First-principles data

Calculations on tetragonal ZrTaAg (space group No. 129) with r2SCAN+rVV10 yield a near-Fermi-level density of states (DOS, window half-width ≈ 0.2 eV) of 0.859 states/eV per atom.